1. orthorhombic Ca3NAs, (010) biaxial strain, ε = +1.5%: LDA theoretical bandgap energy 0.87 eV
2. strontium monoselenide (SrSe) (Fm-3m, #225), using the CaSe cell parameters: GW (G0W0 from PBE) theoretical bandgap energy 2.92 eV; vs experiment: unstrained SrSe (phase not stated): band gap = 3.81 eV (2 K, indirect, X-Γ)